Calculated properties

| compound | space group | system | theory | remark | result |
|---|---|---|---|---|---|
| Al2 As1 P1 | P3m1 | biaxial ε∥ = -2.4%, (0001) plane | r²SCAN | - | energy relative to the unstrained cell 15.55 meV/atom; mean in-plane stress, positive in tension -4.944 GPa |
| Cd1 In2 Mg1 Pt2 | P-4m2 | +2% (001) biaxial strain, out-of-plane dimension fixed | HSE06 | doubtful | energy relative to the unstrained cell 9.555 meV/atom |
| Ge1 I4 Si3 Te4 | P1 | biaxial ε∥ = -2.25%, (010) plane | r2SCAN+D3(BJ) | - | energy relative to the unstrained cell 3.438 meV/atom; mean in-plane stress, positive in tension -0.728 GPa |
| Ac4Se3STe2 | Cm | +1% uniaxial strain along [010] | PET-MAD-S 1.6 (machine-learned potential) | - | energy relative to the unstrained cell 0.596 meV/atom; uniaxial stress, positive in tension 0.405 GPa |
| Ir1 Na1 Te2 | P6_3/mmc | biaxial ε∥ = -0.75%, (0001) plane | LDA | - | energy relative to the unstrained cell 1.092 meV/atom; mean in-plane stress, positive in tension -0.935 GPa |
| Cs2 La2 S1 Se3 | P3m1 | biaxial ε∥ = +0.75%, (0001) plane | rMS-RPBEl | - | energy relative to the unstrained cell 0.745 meV/atom; mean in-plane stress, positive in tension 0.489 GPa |
| Al2 As2 In1 P1 | I-4m2 | -3% strain along [110], no Poisson relaxation | r²SCAN | - | energy relative to the unstrained cell 7.631 meV/atom; uniaxial stress, positive in tension -3.449 GPa |
| tetragonal zirconium(IV) oxide | - | under +4.5% shear between [100] and [001] | PET-OMAD-S+D3(BJ) (machine-learned potential) | - | energy relative to the unstrained cell 3.485 meV/atom; shear stress 2.188 GPa |
| tetragonal strontium titanium trioxide | - | under +1.2% shear between [110] and [001] | PET-MAD-S 1.6 (machine-learned potential) | - | energy relative to the unstrained cell 0.351 meV/atom; shear stress 1.145 GPa |
| Hf1 O3 Zn1 | R3c | +0.75% [1-100] uniaxial strain | r²SCAN | - | energy relative to the unstrained cell 0.456 meV/atom; uniaxial stress, positive in tension 1.687 GPa |
| anti-K2NiF4-type Ca4Bi2O | - | under +4.5% shear between [100] and [001] | r²SCAN | - | energy relative to the unstrained cell 4.748 meV/atom; shear stress 1.274 GPa |
| YAl3O6 | R3 | +1.5% uniaxial strain along [0001] | r²SCAN | - | energy relative to the unstrained cell 1.997 meV/atom; uniaxial stress, positive in tension 4.424 GPa |